{"compound": "HfZrN₂", "space_group": "#166", "method": "r2SCAN meta-GGA", "remark": "with spin-orbit coupling", "energy above competing phases [meV/atom]": 51}
{"compound": "SrCdZnSb₂", "space_group": "#156", "method": "r2SCAN meta-GGA", "energy above competing phases [meV/atom]": 26}
{"compound": "NaLiV₂Mo₂O₁₂", "space_group": "#1", "method": "r2SCAN+rVV10", "energy above competing phases [meV/atom]": 51}
{"compound": "Ta₆WMnFe₈Sb₈", "space_group": "#216", "method": "r2SCAN meta-GGA", "energy above competing phases [meV/atom]": 69, "states at Fermi level [per eV per atom]": 0.39}
{"compound": "Ba₂HfTe₂Se₂", "space_group": "#55", "method": "r2SCAN+rVV10", "energy above competing phases [meV/atom]": 59}
{"compound": "Zr₂WN₂", "space_group": "#129", "method": "r2SCAN meta-GGA", "energy above competing phases [meV/atom]": 32, "states at Fermi level [per eV per atom]": 0.21}
{"compound": "Sn₃Te₂Se", "space_group": "#62", "method": "r2SCAN+rVV10", "energy above competing phases [meV/atom]": 19}
{"compound": "Co₂Al₄O₉", "space_group": "#165", "method": "r2SCAN meta-GGA", "energy above competing phases [meV/atom]": 34}
{"compound": "PdAuH", "space_group": "#160", "method": "r2SCAN meta-GGA", "remark": "with spin-orbit coupling", "energy above competing phases [meV/atom]": 45}
{"compound": "Pd5Ag3Au4", "space_group": "P-4m2", "method": "r2SCAN meta-GGA", "energy above competing phases [meV/atom]": -5}
{"compound": "BaInBrF", "space_group": "#63", "method": "r2SCAN meta-GGA", "energy above competing phases [meV/atom]": 73}
{"compound": "As₂S₃", "space_group": "#62", "method": "r2SCAN+rVV10", "energy above competing phases [meV/atom]": 46}